Computed values

Calculations on a surface Rh atom (bonded to 9 Rh, and to Cl and Si of the adsorbate; 0.1 Å above the adsorbate-free surface's top heavy atom) beside the adsorbed product of the step SiCl4 → SiCl3* + Cl* on pristine Rh(111) (adsorbate coverage of 1.01 per nm²) with r2SCAN ΔSCF on r2SCAN+rVV10 geometries (remark: its lab check passed, but had no case like this; the product may have lower forms) yield a Rh 3d5/2 binding energy (referenced to the Fermi level, calibrated to one measured line) of 306.93 eV, a binding energy offset of the rhodium 3d5/2 photoemission peak from the substrate's own peak of -0.29 eV, an initial-state component of the Rh 3d5/2 binding energy shift with respect to the substrate line of -0.36 eV and a Rh 3d5/2 final-state shift vs. the substrate line of 0.07 eV.